With r²SCAN, we obtain for Na2ZnPbSn4 (Cc) a Young's modulus of 49 GPa.

Calculations on LiCu2GaTi2O8 (Imm2) with r2SCAN+U yield a maximum magnetic moment on an individual atom of 0.70 μ_B, a saturation magnetization of 0.00 T and an E(lowest non-FM order) − E(FM) of -1 meV per magnetic atom.